compound & space group & system & theory & remark & result & lab value \\
\hline
orthorhombic AlIrHf & Cmcm, orthorhombic & - & r²SCAN & - & principal component of the electric field gradient at the hafnium site 12.5 ×10²¹ V/m²; absolute value of the nuclear quadrupole coupling constant of hafnium 1017 MHz; highest Hf NQR frequency 217 MHz; principal component of the electric field gradient at the iridium site -10.9 ×10²¹ V/m²; electric field gradient asymmetry η at the iridium nucleus 0.63 & - \\
tetragonal SnAu2Mg2 & P4/mbm, tetragonal & - & r²SCAN & - & principal component of the electric field gradient at the gold site -8.99 ×10²¹ V/m²; electric field gradient asymmetry η at the gold nucleus 0.86 & - \\
tetragonal AlGa2Sb3 & I-4m2, tetragonal & O_Sb, 4f position, fractional coordinates 0, 0.5, 0.58 & HSE06 & further charges may be stable & transition level (-1/+1) above E_v 0.66 eV; transition level (-1/+1) below E_c 0.52 eV; double acceptor level (-2/-1) above E_v 1.07 eV; double acceptor level (-2/-1) below E_c 0.11 eV & - \\
Ba4PdP & P2/m & - & r2SCAN+rVV10 & - & resistivity–mean free path product along the worst axis 197 ×10⁻¹⁶ Ω m² & - \\
orthorhombic AuPtRb2O4 & Amm2, orthorhombic & - & r²SCAN & - & principal component of the electric field gradient at the gold site -18.8 ×10²¹ V/m²; electric field gradient asymmetry η at the gold nucleus 0.89; absolute value of the nuclear quadrupole coupling constant of gold 249 MHz; highest Au NQR frequency 140 MHz & - \\
Ba5AgAu & P21/m & 197Au Mössbauer spectrum & r²SCAN & - & ΔE_Q(Au) -1.75 mm/s; principal component of the electric field gradient at the gold site -16.4 ×10²¹ V/m²; electric field gradient asymmetry η at the gold nucleus 0.14 & - \\
orthorhombic PtLa & Cmcm, orthorhombic & - & r2SCANh & - & ΔH_f -1.32 eV atom⁻¹ & formation enthalpy = -199 kJ/mol (298 K, high temperature calorimetry) \\
rhombohedral Bi2CaSe4 & R-3m, rhombohedral & electrons as charge carriers & HSE06+SOC & - & maximum PF/τ at 600 K 6.3 ×10¹⁰ W/(m K² s); maximum PF/τ at 900 K 13 ×10¹⁰ W/(m K² s) & - \\